formula & symmetry & functional & result & expt. \\
\hline
pyrite-type palladium diantimonide & - & r²SCAN & density ρ 8.36 g/cm³; cohesive energy per atom 3.39 eV/atom; Fermi-level density of states 0.301 per eV per atom & density 8.625 g/cm³ (pyrite, 298 K) \\
tetragonal LaBaSbO4 & I4mm & r²SCAN & E_form -2.6 eV/atom & - \\